With OFR2, we obtain for PtPd6Cd in P4/mmm a D(E) averaged from about 0.2 eV below to about 0.2 eV above EF of 1.595 states/eV per atom.
Calculations on Be2Zn3SSe4 in #160 with MACE-MPA-0 (machine-learned potential) yield a bulk modulus of 65 GPa.
Calculations on KBa2BiO5 in #71 (under biaxial strain of -1.5% in the (010) plane) with DFT-PBEsol (remark: doubtful) yield a hole effective mass (harmonic mean over directions) of 1.741 m0.
Calculations on GaBN2 in #160 with PET-OMat-S (machine-learned potential) yield a second-order elastic constant C44 of 121.6 GPa, a VRH Poisson's ratio of 0.282, an empirically estimated Vickers hardness of 17.55 GPa, a longitudinal wave speed cL in a polycrystal of 8.641 km/s, a polycrystalline transverse sound velocity of 4.758 km/s and a θD^el of 765.4 K.
With rev-vdW-DF2, we obtain for CuBiO2 in #11 a lattice parameter a of 6.109 Å, a cell length b of 3.612 Å, a c-axis length of 6.632 Å, a density ρ of 7.740 g cm⁻³, a mean nearest-neighbour (NN) spacing of 1.926 Å and a lattice parameter β (conventional cell) of 116.8 degrees.
With DFT-PBEsol, we obtain for Fe2WCSn in #123 (under biaxial strain of +2% in the (001) plane) (remark: doubtful) a MAE (positive for easy axis) of 0.291 meV per atom and a K_MCA (> 0 for an easy axis) of 3.563 MJ/m³.
Calculations on Cd3Zn3SSe5 in #8 with DFT (r2SCAN) yield an average electron effective mass of 0.12 m0.
Calculations on CsRb2RhO4 in I-4m2 (-3% uniaxial strain along [001]) with DFT-PBEsol yield a D(E) averaged from about 0.2 eV below to about 0.2 eV above EF of 0.487 states/eV per atom, a degree of spin polarisation around EF of 99.30 %, a maximum local spin moment of 0.897 μB, a strain energy per atom of 2.226 meV per atom and a σ_uniaxial (tensile > 0) of -1.057 GPa.
Calculations on Co3CuNi4 in P2/m with EAM (force field) yield a volume of 11 Å3/atom.
Calculations on Sc2TaN3O in #71 with MACE-MPA-0 (machine-learned potential) yield a wavenumber of the lowest-lying optical phonon at the Brillouin zone centre (negative if imaginary) of -219.5 1/cm.
Calculations on BaCdPCl in #160 (fixed BaSrPCl cell) with DFT (r2SCAN) yield a bulk modulus of 11 GPa.
With MS2, we obtain for LaPt2Ni in #123 a D(E) averaged from about 0.2 eV below to about 0.2 eV above EF of 0.760 states/eV per atom and a mean carrier speed at the Fermi energy of 3.402 10⁵ m/s.
With RPA@r2SCAN, we obtain for Nb5W2 in R-3m a formation enthalpy of 0.0 eV atom⁻¹.
Calculations on InGa3Sb3As in #160 with PET-OMAD-S (machine-learned potential) yield a Voigt–Reuss–Hill shear modulus of 25.91 GPa, an E_VRH of 66.13 GPa, a second-order elastic constant C11 of 89.59 GPa, a second-order elastic constant C12 of 31.74 GPa, a second-order elastic constant C13 of 26.25 GPa and a second-order elastic constant C33 of 95.62 GPa.
With DFT (r2SCAN), we obtain for Mg5HgS4Se2 in P3m1 (-4.5% biaxial strain in the (11-20) plane, other dimensions held) a theoretical minimum direct band gap of 1.790 eV.
With r2SCAN+D3(BJ), we obtain for C6H4F4Cl2N2 in #2 a theoretical minimum direct band gap of 3.410 eV.